Computed values

body-centered cubic lithium by DFT (r2SCAN) => W_adh with a sapphire (0001) substrate from r²SCAN 2.09 J/m^2